First-principles data

## amorphous SiO₂ surface with an OH density of 4.1 nm⁻², reaction OH* + CF3COOH → O2CCF3* + H2O (surface group's replacement), 1.45 nm² surface cell
r2SCAN+rVV10 results
remark: not checked against measurements; one patch of a glass that a learned potential made
adsorption energy prior to reaction, negative for binding: -1.03 eV
E_rxn (separated products vs. separated reactants): 0.07 eV
reaction energy ΔE, separated reactants → separated products, at the most favorable site found: -0.07 eV
reaction energy ΔE, separated reactants → adsorbed products (before desorption): -0.48 eV
desorption energy E_des (gaseous product): 0.56 eV

## Si0.5Ge0.5(100)-(2×1), with one H on each dimer atom, etch step (*Ge)(*GeH)(*Si)SiH + HCl(g) → (*GeH)(*Si)SiHCl + *GeH (HCl breaking the Si-Ge back bond), at the Si that starts bonded to H at 1.49, Si at 2.36, Ge at 2.40 and Ge at 2.45 Å, whose 2.40 Å bond breaks, 1.22 nm² cell
HSE06-D3(BJ)//r2SCAN+rVV10 results
remark: not checked against measurements; one random arrangement of the alloy
pre-reaction adsorption energy (negative = favorable): -0.25 eV
reaction energy from separated reactants to product: -0.07 eV

## Si(100)-(2×1) with H-Si-Si-H surface dimers, reaction Si-H* + RuCp2 → Si-Ru(C5H5)* + CpH (ligand exchange on a hydrogen-ended surface), 1.18 nm² surface cell
RPBE//r2SCAN+rVV10 results
remark: not checked against measurements
adsorption energy prior to reaction, negative for binding: 0.36 eV
E_rxn (separated products vs. separated reactants): 1.70 eV